6-fold site of α-AlF3(01-12), reaction Al(C2H5)3* → Al vacancy + Al(C2H5)3(g) at a top Al atom (originally bonded to 6 F), A = 1.92 nm² per surface cell / ωB97M-V//r2SCAN+rVV10 (remark: not checked against measurements; a state may be metastable) / energy cost of releasing the etch product from the surface into the gas phase 2.91 eV
surface-fluorinated monoclinic HfO2(-111) (F coverage: 18.3 atoms/nm²), reaction Hf(N2H4)* + 4 F* → Hf vacancy + HfF4(N2H4)(g) at a top Hf atom (originally bonded to 6 F; already out on the surface, 6.3 Å from its lattice site), rebuilt surface, 1.31 nm² simulation cell / HSE06-D3(BJ)//r2SCAN+rVV10 (remark: not checked against measurements; the surface has many rebuilt forms, and lower ones may exist; the surface is metastable, as it has a lower form) / energy cost of releasing the etch product from the surface into the gas phase 2.84 eV
ScF3(100) (6-fold coordinated site), reaction Sc(Me2amd)* + 2 F* → Sc vacancy + ScF2(Me2amd)(g) (Me2amd = N,N'-dimethylacetamidinate) at a top Sc atom (originally bonded to 6 F), A = 1.62 nm² per surface cell / r2SCAN+rVV10 (remark: not checked against measurements; includes a rearrangement of the surface; the vacancy's form may be peculiar to r2SCAN+rVV10) / energy cost of releasing the etch product from the surface into the gas phase 4.69 eV
bare bixbyite Y2O3(111), reaction YCl3(NH3)* + 3 H* (on O) → Y vacancy holding 3 H + YCl3(NH3)(g) at a top Y atom (originally bonded to 5 O), 1.94 nm² cell / HSE06-D3(BJ)//r2SCAN+rVV10 (remark: not checked against measurements; a state may be metastable) / energy cost of releasing the etch product from the surface into the gas phase 6.71 eV
amorphous ZrF4, reaction Zr(CH3)4* → Zr vacancy + Zr(CH3)4(g) at a top Zr atom (originally bonded to 6 F), 1.39 nm² cell / ωB97M-V//r2SCAN+rVV10 (remark: not checked against measurements; one site of one small amorphous model) / energy cost of releasing the etch product from the surface into the gas phase 1.14 eV
GaF3(01-12) at its fivefold site, reaction Ga(NH2)3* → Ga vacancy + Ga(NH2)3(g) at a top Ga atom (originally bonded to 5 F), A = 2.01 nm² per surface cell / ωB97M-V//r2SCAN+rVV10 (remark: not checked against measurements) / energy cost of releasing the etch product from the surface into the gas phase 5.97 eV
LaCl3(10-10), reaction La(acnac)3* → La vacancy + La(acnac)3(g) (acnac = 4-iminopent-2-en-2-olate) at a top La atom (originally bonded to 8 Cl), 1.96 nm² cell / rev-vdW-DF2//r2SCAN+rVV10 (remark: not checked against measurements; a state may be metastable) / energy cost of releasing the etch product from the surface into the gas phase 4.07 eV